First-principles data

transition state of the gas-phase protolysis Ti(CH3)2Cp2 + HCOOH → Ti(HCOO)(CH3)2Cp + CpH, on the singlet surface by ωB97X-D3(BJ) => forming H–C bond length 1.41 Å, Mayer bond index for the forming H-C bond 0.46
transition state of the gas-phase protolysis MnCp2 + CH3C(O)OH → Mn(CH3C(O)O)Cp + CpH, sextet path by ωB97X-D3(BJ) => forming H–C bond length 1.36 Å, Mayer bond index for the forming H-C bond 0.48
intermediate of the gas-phase protolysis Pt(CH3)2CpI + HI → Pt(CH3)CpI2 + CH4, singlet PES, new H–C bond alongside the initial Pt–C bond, without any other reacting bonds by ωB97X-D3(BJ) => r_H–C (bond formed during the reaction) 1.15 Å, Mayer bond order for the hydrogen–carbon bond established in the course of the reaction 0.72
transition state of the gas-phase protolysis Sc(MeCp)3 + HI → Sc(MeCp)2I + MeCpH, singlet path; MeCpH: 1-methylcyclopentadiene by ωB97X-D3(BJ) => forming H–C bond length 1.92 Å, Mayer bond index for the forming H-C bond 0.14
the reactant complex of the gas-phase protolysis Sn(CH3O)(CH3)3 + CH3OH → Sn(CH3O)2(CH3)2 + CH4, singlet by ωB97X-D3(BJ) => r_H–C (bond formed during the reaction) 3.34 Å, Mayer bond order for the hydrogen–carbon bond established in the course of the reaction 0.00
transition state of the gas-phase protolysis RhCp(CO)2 + CH3C(O)OH → Rh(CH3C(O)O)(CO)2 + CpH, on the singlet surface by ωB97X-D3(BJ) => forming H–C bond length 1.40 Å, Mayer bond index for the forming H-C bond 0.47
encounter complex of Al(CH3)3 and (CH3)2NNH2 in the gas-phase protolysis yielding Al(CH3N(CH3)NH)(CH3)2 and CH4, multiplicity: singlet by ωB97X-D3(BJ) => r_H–C (bond formed during the reaction) 2.68 Å, Mayer bond order for the hydrogen–carbon bond established in the course of the reaction 0.00
the transition state of the gas-phase protolysis B(CH3)2(NH2) + NH3 → B(CH3)(NH2)2 + CH4, singlet path by ωB97X-D3(BJ) => forming H–C bond length 1.42 Å, Mayer bond index for the forming H-C bond 0.41
transition state of the gas-phase protolysis Si(CH3)3(N(CH3)2) + CH3SH → Si(CH3)2(N(CH3)2)(SCH3) + CH4, on the singlet surface by ωB97X-D3(BJ) => forming H–C bond length 1.28 Å, Mayer bond index for the forming H-C bond 0.48
intermediate of the gas-phase protolysis Ti(CH3)2Cp2 + HI → Ti(CH3)Cp2I + CH4, singlet PES, new H–C bond alongside the initial Ti–C bond, without any other reacting bonds by ωB97X-D3(BJ) => r_H–C (bond formed during the reaction) 1.12 Å, Mayer bond order for the hydrogen–carbon bond established in the course of the reaction 0.81
gas-phase protolysis ScCp2Cl + HI → ScCpClI + CpH by ωB97X-D3(BJ) => d(H–C) of the new bond in the second product 1.11 Å, Mayer bond order of the second product's new hydrogen–carbon bond 0.92
the transition state of the gas-phase protolysis W(CH3)6 + HCOOH → W(HCOO)(CH3)5 + CH4, singlet path by ωB97X-D3(BJ) => forming H–C bond length 1.42 Å, Mayer bond index for the forming H-C bond 0.39
product complex of the gas-phase protolysis Rh(MeCp)(chd) + HI → Rh(chd)I + MeCpH, singlet; MeCpH: 1-methylcyclopentadiene, chd: 1,3-cyclohexadiene by ωB97X-D3(BJ) => r_H–C (bond formed during the reaction) 1.10 Å, Mayer bond order for the hydrogen–carbon bond established in the course of the reaction 0.94
encounter complex of Ti(CH3)Cl3 and (CH3)2NNH2 in the gas-phase protolysis yielding Ti(CH3N(CH3)NH)Cl3 and CH4, multiplicity: singlet by ωB97X-D3(BJ) => r_H–C (bond formed during the reaction) 3.38 Å, Mayer bond order for the hydrogen–carbon bond established in the course of the reaction 0.00
transition state of the gas-phase protolysis Ru(C2H5)Cp(CO)2 + PH3 → Ru(C2H5)(PH2)(CO)2 + CpH, on the singlet surface by ωB97X-D3(BJ) => forming H–C bond length 1.35 Å, Mayer bond index for the forming H-C bond 0.49
transition state for the gas-phase protolysis reaction Ga(C2H5)2I + HI → Ga(C2H5)I2 + C2H6, on the singlet surface by ωB97X-D3(BJ) => forming H–C bond length 1.63 Å, Mayer bond index for the forming H-C bond 0.19
product complex of the gas-phase protolysis Rh(EtCp)(chd) + N2H4 → Rh(NH2NH)(chd) + EtCpH, singlet; EtCpH: 1-ethylcyclopentadiene, chd: 1,3-cyclohexadiene by ωB97X-D3(BJ) => r_H–C (bond formed during the reaction) 1.10 Å, Mayer bond order for the hydrogen–carbon bond established in the course of the reaction 0.89
transition state of the gas-phase protolysis NiCp2 + HBr → NiCpBr + CpH, via the spin-triplet route by ωB97X-D3(BJ) => forming H–C bond length 1.87 Å, Mayer bond index for the forming H-C bond 0.12
exit-channel complex of the protolysis Ni(CH2CHCH2)2(g) + HI(g) → Ni(CH2CHCH2)I(g) + CH3CHCH2(g), multiplicity: singlet by ωB97X-D3(BJ) => r_H–C (bond formed during the reaction) 1.10 Å, Mayer bond order for the hydrogen–carbon bond established in the course of the reaction 0.95
transition state of the gas-phase protolysis MgCp2 + CH3OH → Mg(CH3O)Cp + CpH, on the singlet surface by ωB97X-D3(BJ) => forming H–C bond length 1.26 Å, Mayer bond index for the forming H-C bond 0.61
gas-phase silylation Mo(CH2CHCH2)Cp(CO)2 + SiHCl3 → Mo(SiCl3)Cp(CO)2 + CH3CHCH2 by ωB97X-D3(BJ) => d(H–C) of the new bond in the second product 1.10 Å, Mayer bond order of the second product's new hydrogen–carbon bond 0.96
the transition state of the gas-phase protolysis Al(C2H5)2F + HF → Al(C2H5)F2 + C2H6, singlet path by ωB97X-D3(BJ) => forming H–C bond length 1.66 Å, Mayer bond index for the forming H-C bond 0.22
the transition state of the gas-phase protolysis MoH2(EtCp)2 + HCl → MoH2(EtCp)Cl + EtCpH, singlet path; EtCpH: 1-ethylcyclopentadiene by ωB97X-D3(BJ) => forming H–C bond length 1.15 Å, Mayer bond index for the forming H-C bond 0.79